With PBEsol, we obtain for MgO [Fm-3m] a calculated band gap of 4.65 eV. In the lab, MgO (Fm-3m) shows a band gap of 7.8 eV (magnesia).
Calculations on Ba5Sn3 [Fmmm] with PBEsol yield a density of states within about 0.4 eV of the Fermi level of 0.641 states/eV per atom.
With RPBE, we obtain for Hf2ZrTi2N5 [C2/m] a density of states within about 0.4 eV of the Fermi level of 0.392 states/eV per atom.
With PET-OMat-S (machine-learned potential), we obtain for a freestanding sheet of HgPBr [Cm] (layer number N = 1) (remark: doubtful: it includes the strain energy of another functional's geometry) a formation energy of -0.04 eV/atom.